rev-vdW-DF2 on r2SCAN+rVV10 geometries run on densified amorphous SiO2 network, reaction Si-O + HF → Si-F + H-O of one molecule with one Si-O bond, at one 1.63 Å bond picked as typical, with the attacked Si bonded to 4 O, and the leaving O to 2 Si at an angle of 131° to the bond (remark: the same calculation in r2SCAN+rVV10 missed its lab check on reaction energies; the glass is a bond-switching model) finished: E(product) − E(empty glass) − E(free molecule) = 0.48 eV
rev-vdW-DF2//r2SCAN+rVV10 run on bare Ru(0001) surface, reaction HfCp(NMe2)3 → C11H22HfN3* + H* (by C-H scission; HfCp(NMe2)3 = (cyclopentadienyl)tris(dimethylamido)hafnium) at a full inhibitor layer of hexafluoroacetylacetone (enol) (bound by Hhfac → C5HO2F6* + ½ H2; 2.5 per nm²), less one molecule per cell,, 1.57 nm² cell (remark: not checked against measurements; a product has no bond to the surface, and might desorb) finished: reaction energy before product desorption, relative to the separated reactants = -1.77 eV
RPBE//rev-vdW-DF2 run on the reaction CHCCH* → CHC* + CH* on Mo(110) (remark: not checked against measurements) finished: surface reaction energy ΔE, each adsorbate in its own cell = -0.83 eV
rev-vdW-DF2//r2SCAN+rVV10 run on amorphous Al2O3 with 7.2 OH per nm², reaction [C6H5N]H* + Ru(EtCp)2 → [C6H5N]Ru(EtCp)* + EtCpH (Ru(EtCp)2 = bis(ethylcyclopentadienyl)ruthenium) at a full inhibitor layer of aniline (bound by aniline + OH* → C6H6N* + H2O; 4.5 per nm²), less one molecule per cell,, 1.11 nm² cell (remark: not checked against measurements; one patch of a glass that a learned potential made; the slab has a lower form) finished: reaction energy before product desorption, relative to the separated reactants = 2.33 eV, net reaction energy with reactants and products at infinite separation = 2.15 eV
r2SCAN+rVV10//rev-vdW-DF2 run on splitting of adsorbed SiF3CH3 into adsorbed SiF2CH3 and one F adatom on the Si-terminated (112) face of tetragonal MoSi2 precovered with fluorine at an areal density of 14.5 atoms/nm², 1.24 nm² cell (remark: not checked against measurements; the surface itself rearranges; the layer rearranges into a lower form than its reference; an adsorbed state may be short-lived; the layer rearranges into a higher form than its reference, and a lower one may exist; the layer has a lower arrangement that the search missed; may include a further rebuilding of the surface) finished: surface reaction energy ΔE, each adsorbate in its own cell = 1.07 eV
optB88-vdW//rev-vdW-DF2 run on reaction Al(dmap)I2* → Al(dmap)I* + I* on Al/Ni-terminated NiAl(110), dmap: 1-dimethylamino-2-propoxide (remark: this method puts whole depositions too far uphill; a bond is so stretched that an adsorbate may be little more than its pieces) finished: surface reaction energy ΔE, each adsorbate in its own cell = -0.62 eV
optB88-vdW//rev-vdW-DF2 run on the reaction SiOC(CF3)(CHC(CF3)(O))* → hfac* + Si* on Rh(211), hfac: hexafluoroacetylacetonate (remark: not checked against measurements) finished: surface reaction energy ΔE, each adsorbate in its own cell = 0.35 eV
optB88-vdW//r2SCAN+rVV10 run on NH-functionalized TiN(111) with all sites of the next N plane taken by NH, reaction N-H* + Ru(EtCp)2 → N-Ru(EtCp)* + EtCpH (Ru(EtCp)2 = bis(ethylcyclopentadienyl)ruthenium), 0.93 nm² cell (remark: not checked against measurements; the gaseous product is hardly bound there) finished: reaction energy before product desorption, relative to the separated reactants = 0.73 eV
RPBE//rev-vdW-DF2 run on N(CH3)2 group transfer from adsorbed Al(N(CH3)2)(C2H5)2 to the Al-terminated Al3Ti(110) surface leaving adsorbed Al(C2H5)2 (remark: this method puts whole depositions too far uphill) finished: surface reaction energy ΔE, each adsorbate in its own cell = -0.15 eV
r2SCAN+rVV10 run on Si(110) with a monolayer of H (one on each outermost Si atom), etch step (*Si)SiCl3 → *SiCl + SiCl2(g) (SiCl2 leaving; once the site has reacted with 2 HCl), 1.25 nm² cell (remark: this method missed its lab check on desorption; may include the relief of strain in an etched pit) finished: reaction energy to separated products = -0.28 eV
ωB97M-V//r2SCAN+rVV10 run on hydroxylated m-ZrO2(-111) slab carrying 4.5 bridging OH per nm², reaction O-H* + Ru(EtCp)2 → O-Ru(EtCp)* + EtCpH (Ru(EtCp)2 = bis(ethylcyclopentadienyl)ruthenium) at a full inhibitor layer of aniline (bound by aniline + OH* → C6H6N* + H2O; 2.3 per nm²), 1.33 nm² cell (remark: not checked against measurements) finished: net reaction energy with reactants and products at infinite separation = 1.53 eV
r2SCAN+rVV10//rev-vdW-DF2 run on splitting of CF3C(O)2CHC(CF3)O* into co-products CHC(CF3)O* and CF3C(O)O* on the (111) face of copper (remark: not checked against measurements) finished: surface reaction energy ΔE, each adsorbate in its own cell = -0.25 eV